Simulation summary

Within DFT-PBEsol, a (0001)-oriented surface of trigonal Na₃ScBr₆ (sodium scandium bromide) (P3̄1c, trigonal) (film thickness 12.9 Å) is found to have a surface energy of 0.06 J/m². Within hybrid DFT (HSE06), hexagonal Ca₃PtGa₃Sn₂ intermetallic (P6̄2m, hexagonal) (remark: doubtful: it includes the strain energy of another functional's geometry) is found to have an energy of formation of -0.67 eV per atom. Ba5Ca (Amm2) was studied in optB88-vdW, where its density of states within about 0.4 eV of the Fermi level equals 1.560 states/eV per atom. Within DFT-PBEsol, a neutral aluminum vacancy (site 2 of 3) in trigonal In₂GaAl₃P₆ (indium gallium aluminum phosphide) (P3m1, trigonal) (36-atom supercell) (remark: doubtful) is found to have a net spin moment of the cell of 0.155 μB and a largest spin moment on one atom of 0.020 μB.